First-principles data

We ran PET-MAD-S 1.6 (machine-learned potential) on Cu5Ge2 in R-3m (biaxial ε∥ = -3.6%, (0001) plane) and found that its E_strain is 29.43 meV per atom and its average in-plane stress (σxx + σyy)/2 (tensile > 0) is -10.19 GPa.
We ran PET-OMat-S (machine-learned potential) on ordered Hf1.5Zr1.5N2 in Cm (+2% strain along [001], no Poisson relaxation) and found that its E_strain is 5.996 meV per atom and its σ_uniaxial (tensile > 0) is 6.549 GPa.
When TiO2 in Pnma (+0.75% shear strain between [100] and [001]) is calculated with GGA-PBEsol, the E_strain is 0.055 meV per atom and the τ is 0.176 GPa.
When ScLu2YO6 in R3 (biaxial ε∥ = +1%, (11-20) plane) is calculated with r²SCAN, the E_strain is 1.736 meV per atom and the average in-plane stress (σxx + σyy)/2 (tensile > 0) is 2.396 GPa.
When Cd2MgSeTe2 in P3m1 (uniaxial strain ε = -2.4% along [1-100]) is calculated with GGA-PBEsol, the E_strain is 2.430 meV per atom and the σ_uniaxial (tensile > 0) is -0.943 GPa.
We ran PET-OMat-S (machine-learned potential) on Ti8C5 in R-3m (biaxial ε∥ = -0.5%, (11-20) plane) and found that its E_strain is 0.681 meV per atom and its average in-plane stress (σxx + σyy)/2 (tensile > 0) is -1.774 GPa.
When TiSi2O6 in C2 (biaxial ε∥ = +0.5%, (100) plane) is calculated with GGA-PBE, the E_strain is 0.116 meV per atom and the average in-plane stress (σxx + σyy)/2 (tensile > 0) is 0.299 GPa.
We ran PET-OMat-S+D3(BJ) (machine-learned potential) on In2Zn3S6 in P3m1 (+2.25% strain along [1-100], no Poisson relaxation) and found that its E_strain is 3.456 meV per atom and its σ_uniaxial (tensile > 0) is 2.216 GPa.
We ran MEAM (force field) on Fe4CoNi3 in P4mm (-1.2% biaxial strain in the (100) plane) and found that its E_strain is 3.608 meV per atom and its average in-plane stress (σxx + σyy)/2 (tensile > 0) is -4.256 GPa.
When Al7Ni in P-6m2 (biaxial ε∥ = +0.75%, (0001) plane) is calculated with PET-OMat-S (machine-learned potential), the E_strain is 0.770 meV per atom and the average in-plane stress (σxx + σyy)/2 (tensile > 0) is 1.032 GPa.
We ran MACE-MPA-0 (machine-learned potential) on AlGaSc2O6 in P-6m2 (uniaxial strain ε = -1.2% along [11-20]) and found that its E_strain is 1.042 meV per atom and its σ_uniaxial (tensile > 0) is -2.558 GPa.
When ordered Mg0.75Zn0.25O in R-3m (+1% strain along [0001], no Poisson relaxation) is calculated with rigid-ion Morse (force field), the E_strain is 0.956 meV per atom and the σ_uniaxial (tensile > 0) is 3.196 GPa.
When YSc2N3 in P4/mmm (-1.5% biaxial strain in the (100) plane) is calculated with DFT-LDA, the E_strain is 8.377 meV per atom and the average in-plane stress (σxx + σyy)/2 (tensile > 0) is -7.328 GPa.
When CoNiO2 in P2/m (+2.4% biaxial strain in the (100) plane, other dimensions held) is calculated with PET-OMat-S (machine-learned potential) (remark: doubtful), the E_strain is 13.23 meV per atom and the average in-plane stress (σxx + σyy)/2 (tensile > 0) is 8.607 GPa.
When Al2InCo6Fe3 in Immm (biaxial ε∥ = -2.4%, (001) plane) is calculated with MACE-MPA-0 (machine-learned potential), the E_strain is 19.17 meV per atom and the average in-plane stress (σxx + σyy)/2 (tensile > 0) is -11.12 GPa.
When Al2Ga3InN6 in Cm (uniaxial strain ε = +1% along [010]) is calculated with MACE-MPA-0 (machine-learned potential), the E_strain is 0.949 meV per atom and the σ_uniaxial (tensile > 0) is 2.533 GPa.
We ran DFT-LDA on TiCo in Pm-3m (-3% biaxial strain in the (001) plane) (remark: not the ground state; doubtful) and found that its E_strain is 8.572 meV per atom.
When ordered Cd0.25Zn0.75Te in P3m1 (uniaxial strain ε = +1.5% along [0001]) is calculated with Stillinger-Weber (force field), the E_strain is 1.229 meV per atom and the σ_uniaxial (tensile > 0) is 0.898 GPa.
We ran MACE-MPA-0+D3(BJ) (machine-learned potential) on brucite MgH2O2 in P-3m1 (under +6.75% shear between [0001] and [1-100]) and found that its E_strain is 3.115 meV per atom and its τ is 1.619 GPa.
We ran DFT-LDA on inverse perovskite SnCa3O (under +6.75% shear between [001] and [110]) and found that its E_strain is 17.12 meV per atom and its τ is 3.908 GPa.
We ran DFT-LDA on a 2D form of SnZrS4 (in-plane uniaxial ε = +2%, ⊥ shortest lattice translation, other dimensions kept constant) and found that its E_strain is 2.479 meV per atom and its 2D uniaxial stress σ (positive in tension) is 1.140 N/m.
We ran PET-OMAD-S (machine-learned potential) on SnCuAg2 in Pmm2 (biaxial ε∥ = +1.6%, (001) plane) and found that its E_strain is 2.813 meV per atom and its average in-plane stress (σxx + σyy)/2 (tensile > 0) is 1.587 GPa.
We ran DFT-LDA on orthorhombic MgGeN2 (biaxial ε∥ = +3%, (100) plane) and found that its E_strain is 18.88 meV per atom and its average in-plane stress (σxx + σyy)/2 (tensile > 0) is 8.659 GPa.
When half-Heusler NiTiSi (biaxial ε∥ = -3.6%, (110) plane) is calculated with PET-MAD-S 1.6 (machine-learned potential), the E_strain is 44.76 meV per atom and the average in-plane stress (σxx + σyy)/2 (tensile > 0) is -15.19 GPa.